- Mg3CdHf4Au6 (Pm): r2SCAN meta-GGA mean first-shell distance ⟨R⟩ for the Au site 3.000 Å
- Au8Ba2Bi3Sb (Pm): DFT (PBEsol) mean first-shell distance ⟨R⟩ for the Au site 2.994 Å
- ordered RbNaAuSb0.5P0.5 (Pm, monoclinic): DFT (PBEsol) (remark: doubtful) mean first-shell distance ⟨R⟩ for the Au site 2.391 Å
- Au3AgSn3 (Cm, monoclinic): DFT (PBEsol) mean first-shell distance ⟨R⟩ for the Au site 2.888 Å